Y2Rh12P7 (P-3, #147) / r²SCAN / interband ε2 (3 eV): 13 / interband ε2 (5 eV): 9.1
Ca2MgSi2 (C2/m, #12) / r²SCAN / field gradient Vzz (Mg): -0.54 ×10²¹ V/m² / field gradient's asymmetry (Mg): 0.80 / quadrupole coupling size (Mg): 2.58 MHz / highest NQR line (Mg): 0.706 MHz
CH4FrN3 (Pnma, #62) / r²SCAN + spin-orbit coupling / valence spin splitting: 0.00 meV / valence spin splitting coefficient α: 0.00 eV Å / conduction spin splitting: 0.00 meV / conduction spin splitting coefficient α: 0.00 eV Å
Y5ZrAs6 (C2/m, #12) / r²SCAN / nearest neighbours (Zr–As): 2.80 Å / nearest neighbours (Y–As): 2.87 Å
CsLaMgSe3 (Cmcm, #63) / r²SCAN+rVV10 / band centre from the valence band top (filled shells, Se 4p): -1.21 eV
LaNi2SnSb (P4/nmm, #129) / r²SCAN / states at the Fermi level per eV per atom of its element (Sb 5p): 0.30
KHgAsCl6 (P312, #149) / r²SCAN+rVV10 shifted to the HSE06 gap / onset of direct absorption at 1 per μm: 4.09 eV / calculated onset above band gap: 0.38 eV / onset of direct absorption at 10 per μm: 4.59 eV / direct absorption at 589 nm: 0.00 per μm / efficiency of an ideal solar cell 0.5 μm thick by direct absorption: 0.0 %
K3NdTm2S6 (C2/m, #12) / r²SCAN+rVV10 / mean Bader charge (K): 0.80 e / mean Bader charge (Nd): 1.96 e / mean Bader charge (Tm): 1.99 e / mean Bader charge (S): -1.39 e
BaMgTaN3 (Cmcm, #63) / r²SCAN / electrons per atom (filled shells, Ba 5p): 5.9 / band centre from the valence band top (filled shells, Ba 5p): -12.30 eV / electrons per atom (filled shells, Ta 5d): 2.8 / band centre from the valence band top (filled shells, Ta 5d): -3.30 eV / electrons per atom (filled shells, N 2p): 4.5 / band centre from the valence band top (filled shells, N 2p): -2.27 eV
Ga2SnBr6 (R3, #146) / r²SCAN+rVV10 shifted to the HSE06 gap / onset of direct absorption at 1 per μm: 3.24 eV / calculated onset above band gap: 0.07 eV / onset of direct absorption at 10 per μm: 3.67 eV / direct absorption at 589 nm: 0.00 per μm / efficiency of an ideal solar cell 0.5 μm thick by direct absorption: 2.4 %
Rb2LiMnBr5 (Cmc2_1, #36) / r²SCAN+U+rVV10 / mean electron mass: 0.73 electron masses
Y4PdSe3 (Cmmm) / r²SCAN / mean Bader basin volume (Y): 16.1 Å³ / mean Bader basin volume (Pd): 33.6 Å³ / mean Bader basin volume (Se): 32.1 Å³
Pt2RhGe (Fmmm, #69) / r²SCAN / nearest neighbours (Rh–Ge): 2.44 Å / nearest neighbours (Pt–Ge): 2.49 Å
Zn6As5 (R-3c) / r²SCAN / mean interband ε2 from 800 to 2500 nm: 7.4
PbH2 (P4/nmm, #129) / HSE06 / calculated band gap: 0.00 eV
Rb3K3MgBr8 (R-3m) / r²SCAN+rVV10 / mean electron mass: 0.43 electron masses
CsTaSiSe5 (P-1, #2) / r²SCAN+rVV10 / electrons per atom (filled shells, Cs 5p): 6.0 / band centre from the valence band top (filled shells, Cs 5p): -7.79 eV / electrons per atom (filled shells, Ta 5d): 3.6 / electrons per atom (filled shells, Si 3p): 2.3 / electrons per atom (filled shells, Se 4p): 4.5 / band centre from the valence band top (filled shells, Se 4p): -2.23 eV
HfGeO4 (I41/a) / GW (G0W0@r²SCAN) / calculated band gap: 6.86 eV
PbFe2V2O8F2 (C2/m, #12) / r²SCAN+U / Neel temperature: 12 K / mean field temperature: 37 K / Curie Weiss temperature: -51 K / magnon bandwidth: 3.9 meV / fastest magnon speed: 1.6 km/s
V8Al7 (P4_2/mnm, #136) / r²SCAN / states at the Fermi level: 0.70 per eV per atom
Mg4Co7As6 (Im-3m, #229) / r²SCAN / colour CIELAB (L*): 77 / colour CIELAB (a*): 1 / colour CIELAB (b*): 2 / colour CIELAB (C*): 2
Ag2CdSiSeS3 (Cm, #8) / r²SCAN / elastic constant (C46): 0.1 GPa
BaRu2Si2 (I4/mmm, #139) / r²SCAN / energy of formation: -0.69 eV per atom
CoP2O6 (C2/c, #15) / r²SCAN+U / mean Bader charge (Co): 1.53 e / mean Bader charge (P): 3.89 e / mean Bader charge (O): -1.55 e